Simulation summary

PET-MAD-S 1.6 (machine-learned potential) run on BiSbSeTe2, 2D form, +1% biaxial strain in its plane finished: lowest ω_opt(Γ) (< 0 if imaginary) = 36.44 cm-1
DFT (LDA) run on Ag3Au2Zn3 in No. 99, on the lattice of Au2Ag3Cu3 (remark: doubtful) finished: average DOS within approximately ±0.2 eV of the Fermi level = 0.231 states/eV per atom
MACE-MPA-0 (machine-learned potential) run on CaZnO2 in Cm finished: bulk modulus = 93 GPa
B3LYP run on BiO3Sc in No. 194 finished: calculated bandgap = 3.28 eV
DFT-PBEsol run on C in Ia-3 finished: bulk modulus = 409 GPa [experiment: C (cubic, Fd-3m): bulk modulus = 442 GPa (298 K)]
PET-OMat-S (machine-learned potential) run on O6Pb2ScTa in No. 12 finished: modulus of rigidity (Hill average) = 70.69 GPa, E_VRH = 183.7 GPa, Poisson's ratio (Hill) = 0.299, longitudinal sound speed in the polycrystalline material = 5.258 km/s, polycrystalline transverse sound velocity = 2.815 km/s, Debye characteristic temperature from elastic data = 391.1 K
HSE06@PBE run on AuBr3Cs in No. 139, on the lattice of CsAuI3 finished: calculated lowest direct band-gap energy E_dir = 2.179 eV [experiment: unstrained AuBr3Cs (distorted perovskite, I4/mmm): optical gap = 1.6 eV (optical reflectivity)]
DFT-PBEsol run on CoNa2O4Sn in No. 12 finished: maximum local spin moment = 2.520 μB
DFT-PBEsol run on AlN3ScY in No. 44 finished: ΔH_f = -1.58 eV/atom
DFT-PBE run on ordered In0.75Ga0.25P0.5As0.5 in No. 8, -1% biaxial strain in the (001) plane finished: distance from Ga to its farthest first-shell neighbor = 2.479 Å, lattice strain Δd/d_0 of the (001) planes = 0.825 %
DFT-PBE run on IrMn3 in No. 194, +4.5% uniaxial strain along [1-100] finished: mean transverse strain ε_trans = -1.148 %
PET-OMat-S (machine-learned potential) run on ordered Zr0.5Ti0.5Si in No. 11, -0.5% biaxial strain in the (100) plane finished: elastic strain energy = 0.765 meV atom⁻¹, mean in-plane stress σ_∥ (positive = tensile) = -1.497 GPa
DFT-PBE run on ordered Ga0.5Al0.5As0.5Sb0.5 in No. 160, +2% biaxial strain in the (10-10) plane finished: lowest ω_opt(Γ) (< 0 if imaginary) = 49.78 cm-1
PBE+U run on EuMn6Sn6 in P6/mmm finished: maximum local spin moment = 6.790 μB
DFT-r2SCAN run on half-Heusler AuLiSb, -1.5% uniaxial strain along [110] finished: total DOS at the Fermi energy = 0.406 states/eV per atom, average v_F = 8.320 10⁵ m/s, elastic strain energy = 0.214 meV atom⁻¹, uniaxial stress σ (positive in tension) = -0.177 GPa
DFT-r2SCAN run on CNNb2 in No. 6, -3% biaxial strain in the (100) plane finished: average DOS within approximately ±0.4 eV of the Fermi level = 0.357 states/eV per atom, elastic strain energy = 36.84 meV atom⁻¹, mean in-plane stress σ_∥ (positive = tensile) = -18.48 GPa
HSE03 run on CoIrCl6, sheet, +2.25% biaxial strain in its plane finished: electron affinity (EA) = 5.23 eV
PET-OMAD-S (machine-learned potential) run on cubic Laves phase Al2Lu in No. 227 finished: lowest ω_opt(Γ) (< 0 if imaginary) = 102.3 cm-1
DFT (LDA) run on AgCu2Sb in F-43m, at 6 GPa finished: average DOS within approximately ±0.2 eV of the Fermi level = 0.322 states/eV per atom, average v_F = 6.255 10⁵ m/s
DFT-PBE run on I3In, 2D form (remark: without LO-TO splitting) finished: maximum zone-center phonon frequency (no LO-TO splitting) = 168 cm-1
PBE+D3(BJ) run on S3SeSnW in No. 156 finished: volumetric mass density = 6.559 g/cm3, average nearest-neighbor distance = 2.525 Å, cell parameter a = 3.398 Å, lattice parameter c = 12.09 Å, average distance from the Sn site to its 6 nearest neighbors = 2.558 Å
PET-OMat-S (machine-learned potential) run on HfNbSi4Ti2 in No. 47 finished: volume = 15.8 Å³ per atom
DFT-PBE run on Br2Fe, 2D form finished: E_vac − E_F = 5.14 eV
PET-MAD-S 1.6 (machine-learned potential) run on PbSn in No. 22, +1% biaxial strain in the (100) plane finished: volume = 30.6 Å³ per atom